(001) triclinic Hg10MgEuSe4S8 surface (P1, no. 1) by r2SCAN+rVV10 -> specific surface energy 0.43 J/m^2